CoLaC (space group #131) / HSE06 hybrid DFT (remark: doubtful: the k-mesh, or the interpolation on it, may be too coarse) / density of states within about 0.4 eV of the Fermi level 0.398 states/eV per atom
LaPd5P (space group P4/mmm), Ba substituting for La, 1 in 4 / r2SCAN+SOC / density of states within about 0.4 eV of the Fermi level 0.341 states/eV per atom
NpOS (space group #129), neutral point defect Va_O, 24-atom cell / BEEF-vdW / density of states within about 0.4 eV of the Fermi level 1.259 states/eV per atom / spin polarisation near the Fermi level 99.94 % / net spin moment of the cell 26 μB / largest spin moment on one atom 3.366 μB
Al4NiPt3Sr2 (space group #115), neutral point defect Al_Sr, 30-atom cell / r2SCAN meta-GGA / density of states within about 0.4 eV of the Fermi level 0.502 states/eV per atom